First-principles data

## YCo3Ga2 (Cmmm)
DFT (r2SCAN) results
bulk modulus B_0: 118 GPa

## epsilon-titanium(II) oxide, (11-22) surface plane
DFT (r2SCAN) results
γ_surf: 1.82 J/m2

## Na3As (P63/m)
r²SCAN+rVV10 results
formation enthalpy: -0.47 eV atom⁻¹
lab value: Na3As (P63/mmc): formation enthalpy -205.02 kJ/mol (single crystal, 298.15 K)

## Ga2GeP4Zn (#121), (102) surface plane
DFT (r2SCAN) results
γ_surf: 0.92 J/m2

## Cu2MgGeSe4 (Pmn21)
DFT (r2SCAN) results
formation enthalpy: -0.58 eV atom⁻¹

## GaMo4Nb2Sb (#47)
a learned potential, on slabs that it relaxed and DFT didn't results
mean surface energy γ of the equilibrium morphology (slabs relaxed by ML force field, not by DFT): 2.75 J/m2
Wulff area fraction of the main facet family from slabs relaxed with a machine-learning potential but not with DFT: 17 %
flatness of the Wulff polyhedron based on surface slabs relaxed only with a machine-learned force field: 1.05
Wulff shape elongation (MLIP-relaxed slabs, no DFT relaxation): 1.01
Wulff shape sphericity (MLIP-relaxed slabs, no DFT relaxation): 0.98

## As4S3 (R3m), P on S's site
r²SCAN+rVV10, against HSE06's band edges results
donor depth below E_c: 2.40 eV
E_A − E_V of the dopant: 1.37 eV
deepest defect level measured from the nearest band edge: 1.25 eV

## AlN3SiZn (#122)
a fit to the RPA's screening (on r²SCAN's bands) results
screening parameter: 1.43 Å⁻¹